| Formula | Space group | System | Method | Work function φ [eV] |
|---|---|---|---|---|
| L10 NiFe | P4/mmm, #123 | (110)-oriented surface, film thickness 5.3 Å | PBEsol | 4.5 |